We ran r2SCAN on AgAu$_{5}$Zn$_{4}$ in No. 123 and found that its real part ε$_{1}$ of the complex permittivity for 633 nm light is -17 and its optical dielectric constant (imaginary part, 633 nm) is 7.7.

When Ba$_{4}$La$_{3}$SrTe$_{8}$ in No. 166 is calculated with r2SCAN+rVV10, the real part ε$_{1}$ of the complex permittivity for 633 nm light is 3.4 and the optical dielectric constant (imaginary part, 633 nm) is 0.90.

We ran r2SCAN on Bi$_{2}$Pd$_{8}$Sc in No. 71 and found that its real part ε$_{1}$ of the complex permittivity for 633 nm light is -4.2 and its optical dielectric constant (imaginary part, 633 nm) is 22.

We ran r2SCAN+rVV10 on C$_{3}$MgY$_{3}$ in No. 51 and found that its real part ε$_{1}$ of the complex permittivity for 633 nm light is 0.96 and its optical dielectric constant (imaginary part, 633 nm) is 7.5.

We ran r2SCAN+rVV10 on SbSeTh in No. 129 and found that its real part ε$_{1}$ of the complex permittivity for 633 nm light is 4.2 and its optical dielectric constant (imaginary part, 633 nm) is 5.7.

When Au$_{2}$Mg$_{2}$Pd in No. 12 is calculated with r2SCAN, the real part ε$_{1}$ of the complex permittivity for 633 nm light is -13 and the optical dielectric constant (imaginary part, 633 nm) is 8.6.

When Fe4CoPtSi2 in P-4m2 is calculated with r2SCAN, the real part ε$_{1}$ of the complex permittivity for 633 nm light is -4.5 and the optical dielectric constant (imaginary part, 633 nm) is 22.

We ran r2SCAN on NSi$_{3}$Zr$_{5}$ in No. 193 and found that its real part ε$_{1}$ of the complex permittivity for 633 nm light is 8.8 and its optical dielectric constant (imaginary part, 633 nm) is 19.

When GaLaNiPRh in No. 129 is calculated with r2SCAN, the real part ε$_{1}$ of the complex permittivity for 633 nm light is -1.2 and the optical dielectric constant (imaginary part, 633 nm) is 15.

We ran r2SCAN on Cu$_{5}$Pd$_{6}$Ti in No. 65 and found that its real part ε$_{1}$ of the complex permittivity for 633 nm light is -7.8 and its optical dielectric constant (imaginary part, 633 nm) is 32.

When AlBa$_{2}$Zn$_{3}$ in No. 8 is calculated with r2SCAN, the real part ε$_{1}$ of the complex permittivity for 633 nm light is -2.8 and the optical dielectric constant (imaginary part, 633 nm) is 14.

We ran r2SCAN on BaSi$_{2}$SrZn$_{2}$ in No. 164 and found that its real part ε$_{1}$ of the complex permittivity for 633 nm light is 4.5 and its optical dielectric constant (imaginary part, 633 nm) is 15.

When ordered Hf$_{2}$In$_{0.5}$Al$_{0.5}$ in No. 12 is calculated with r2SCAN, the real part ε$_{1}$ of the complex permittivity for 633 nm light is 0.96 and the optical dielectric constant (imaginary part, 633 nm) is 22.

We ran r2SCAN on CoMoTi$_{2}$ in No. 225 and found that its real part ε$_{1}$ of the complex permittivity for 633 nm light is 7.3 and its optical dielectric constant (imaginary part, 633 nm) is 28.

We ran r2SCAN on YTaGa in P4/nmm and found that its real part ε$_{1}$ of the complex permittivity for 633 nm light is -2.5 and its optical dielectric constant (imaginary part, 633 nm) is 19.

We ran r2SCAN on NiPd$_{2}$Sc$_{5}$ in No. 55 and found that its real part ε$_{1}$ of the complex permittivity for 633 nm light is -2.2 and its optical dielectric constant (imaginary part, 633 nm) is 15.